First-principles data

## cubic Ca4Se3O (Pm-3m)
DFT-PBEsol results
bulk modulus K: 57 GPa